Sm5Tl3 (space group I4/mcm, #140) / DFT-r2SCAN / energy above the ground-state hull 1 meV/atom / formation energy E_f calculated with spin–orbit coupling (SOC) -0.489 eV per atom
Sm2Pd2Pb (space group P4/mbm) / DFT-r2SCAN / energy above the ground-state hull 0.0 meV/atom / formation energy E_f calculated with spin–orbit coupling (SOC) -0.887 eV per atom
Ba2CaCuMo2F14 (space group C2/c, #15) / r2SCAN+U / energy above the ground-state hull 10 meV/atom
LaTaN3 (space group C2/m, #12) / DFT-r2SCAN / energy above the ground-state hull 128 meV/atom / E_coh 6.55 eV per atom / electronic density of states at the Fermi level N(E_F) 0.22 per eV per atom / bare linear specific-heat coefficient γ_b 2.60 mJ/(mol K²) / density ρ 7.47 g/cm^3 / formation energy E_f calculated with spin–orbit coupling (SOC) -1.301 eV per atom